{"formula": "aqueous cleavage of the Si-O bond of SiH2(SiH3)-OH (a cluster model of silicon) by water (helped by H3PO4)", "case": "3 added explicit waters, c(etchant) = 1 mol/L, along the associative path", "xc": "LC-ωPBE-D3(BJ)/SMD//B3LYP-D4", "remark": "this method missed its lab check; in ωB97M-V/SMD it lies below a neighboring minimum, so is no barrier from that side", "free energy of TS1 (Si–O formation with H transfer) relative to the isolated reactants at 25 °C [kJ mol⁻¹]": 51.0}
{"formula": "Ga(OH)2(H2O)-NHGa(OH)2(H2O) + HF2⁻ + NH4⁺ reaction (aqueous, Ga-N cleavage, GaN cluster model)", "case": "reactants plus 3 explicit H2O, preformed etchant complex conc. 1 M, incoming group attaches to the metal first", "xc": "ωB97M-V/C-PCM//B3LYP-D4", "remark": "this method missed its lab check; includes the metal's uptake of water; the metal may hold too few waters; forms with a further bridge, which can be much lower, were left out", "activation free energy from the separated reactants to the first transition state (Ga–F bond formation) at 25 °C [kJ mol⁻¹]": 0.1}
{"formula": "aqueous Ge(OH)-OGeOH + H3PO4 reaction (Ge–O cleavage, GeO cluster model)", "case": "3 added explicit waters, c(etchant) = 1 mol/L, along the associative path", "xc": "LC-ωPBE-D3(BJ)/SMD//B3LYP-D4", "remark": "this method missed its lab check; no saddle was found, so a constrained structure stands in for it", "activation free energy from the separated reactants to the first transition state (Ge–O bond formation) at 25 °C [kJ mol⁻¹]": 13.9, "Gibbs energy of the third transition state relative to the separated reactants (Ge-O forms and Ge-O breaks, 25 °C) [kJ/mol]": -5.5}
{"formula": "the aqueous oxidation of the Si-H bond of Si(SiH3)2F-H (a cluster model of silicon) by H2O2 with NH3", "case": "3 further explicit waters, etchant at 1 mol/L, its parts already together, multistep oxidation", "xc": "ωB97M-V/SMD//B3LYP-D4", "remark": "this method missed its lab check; no saddle was found, so a constrained structure stands in for it", "free energy of TS1 (Si–O formation with H transfer) relative to the isolated reactants at 25 °C [kJ mol⁻¹]": 32.6}
{"formula": "aqueous H2O2/H3O⁺ oxidation of the In-As bond in the InAs model cluster In(OH)2(H2O)-AsH2", "case": "+3 explicit H2O, [preassociated etchant] = 1 M, stepwise oxidation", "xc": "LC-ωPBE-D3(BJ)/SMD//B3LYP-D4", "remark": "this method missed its lab check; includes the metal's uptake of water; the metal may hold too few waters", "first transition-state Gibbs energy relative to separated reactants for As–O formation and O–O dissociation at 25 °C [kJ mol⁻¹]": 67.3, "free energy of the second transition state (formation of the In–O bond) relative to the isolated reactants at 25 °C [kJ mol⁻¹]": -330.1, "Gibbs energy of the second intermediate relative to the separated reactants (with the bond whole and a new group other than water on the metal after the oxidant has split, 25 °C) [kJ/mol]": -342.8}
{"formula": "the aqueous cleavage of the Si-H bond of SiF3-H by F⁻ with NH4⁺", "case": "3 further explicit waters, etchant at 1 mol/L, its parts already together, associative path", "xc": "ωB97M-V/C-PCM//B3LYP-D4", "remark": "this method missed its lab check; no saddle was found, so a constrained structure stands in for it; in ωB97M-V/SMD it lies below a neighboring minimum, so is no barrier from that side", "activation free energy from the separated reactants to the first transition state (Si–F bond formation) at 25 °C [kJ mol⁻¹]": 32.3}
{"formula": "Ge–Si bond oxidation in GeH2(SiH3)-SiH3 (SiGe cluster model) by aqueous H2O2", "case": "multistep oxidation in 1 M etchant with 2 extra explicit solvent waters", "xc": "r2SCAN-D4/SMD//B3LYP-D4", "remark": "this method missed its lab check; in ωB97M-V/SMD it lies below a neighboring minimum, so is no barrier from that side", "Gibbs free energy of the first transition state (Si-O bond formation and 2 H transfers) relative to the separated reactants at 25 °C [kJ mol⁻¹]": 102.8}
{"formula": "the aqueous cleavage of the Mo-O bond of MoO2(OH)-OMoO2OH (a cluster model of MoO3) by NH2OH (by its O)", "case": "3 further explicit waters, etchant at 1 mol/L, a path on which the metal first binds the new group", "xc": "LC-ωPBE-D3(BJ)/SMD//B3LYP-D4", "remark": "this method missed its lab check; includes the metal's uptake of water; the metal may hold too few waters; forms with a further bridge, which can be much lower, were left out", "free energy of TS1 (Mo–O formation with H transfer) relative to the isolated reactants at 25 °C [kJ mol⁻¹]": -13.6, "Gibbs free energy of the intermediate (bond intact, new non-water ligand on the metal) relative to the separated reactants at 25 °C [kJ mol⁻¹]": -33.8, "Gibbs energy at 25 °C of the second transition state, where the molybdenum–oxygen bond breaks, referenced to infinitely separated reactants [kJ mol⁻¹]": 2.2, "ΔG_PC relative to isolated reactants (T = 25 °C) [kJ mol⁻¹]": -8.7}
{"formula": "aqueous Si-O scission with HF2⁻ as the etching species (Si(OSiH3)F2-OSiH3 cluster for SiO2)", "case": "4 added explicit waters, c(etchant) = 1 mol/L, along the associative path", "xc": "PBE0-D3(BJ)/SMD//B3LYP-D4", "remark": "this method missed its lab check; in ωB97M-V/SMD it lies below a neighboring minimum, so is no barrier from that side", "activation free energy from the separated reactants to the first transition state (Si–F bond formation) at 25 °C [kJ mol⁻¹]": 31.9, "Gibbs free energy of TS3 (H transfer) relative to the separated reactants at 25 °C [kJ mol⁻¹]": 1.3}
{"formula": "the aqueous oxidation of the In-As bond of In(OH)2(H2O)-AsH2 (a cluster model of InAs) by H2O2", "case": "1 further explicit water, etchant at 1 mol/L, multistep oxidation", "xc": "ωB97M-V/C-PCM//B3LYP-D4", "remark": "this method missed its lab check; probably too high, as this functional overestimates saddles with a long O-O bond; includes the metal's uptake of water; the metal may hold too few waters", "first transition-state Gibbs energy relative to separated reactants for As–O formation and O–O dissociation at 25 °C [kJ mol⁻¹]": 118.1}
{"formula": "the aqueous cleavage of the Ge-O bond of GeH2(SiH3)-OH (a cluster model of SiGe) by F⁻", "case": "3 further explicit waters, etchant at 1 mol/L, associative path", "xc": "r2SCAN-D4/SMD//B3LYP-D4", "remark": "this method missed its lab check; no saddle was found, so a constrained structure stands in for it", "activation free energy from the separated reactants to the first transition state (Ge–F bond formation) at 25 °C [kJ mol⁻¹]": 63.6, "free-energy change from the separated reactants to the second transition state (Ge–O bond scission accompanied by hydrogen transfer) at 25 °C [kJ mol⁻¹]": 81.2}
{"formula": "the aqueous oxidation of the Si-Si bond of Si(OH)-Si at a corner of a ten-atom cage cut from silicon and capped with H, as on a (111) face (a cluster model of silicon) by H2O2 with F⁻", "case": "3 further explicit waters, etchant at 1 mol/L, its parts already together, multistep oxidation", "xc": "ωB97M-V/C-PCM//B3LYP-D4", "remark": "this method missed its lab check; in ωB97M-V/SMD it lies below a neighboring minimum, so is no barrier from that side", "free energy of TS1 (Si–O formation with H transfer) relative to the isolated reactants at 25 °C [kJ mol⁻¹]": 47.0}